DFT results

(011)-oriented AgKSe surface [Cmcm, #63]
functional: r2SCAN+rVV10
E_surf: 0.4 J m-2

(010)-oriented Se₂S surface [C2, #5]
functional: r2SCAN+rVV10
remark: may be polar
E_surf: 0.2 J m-2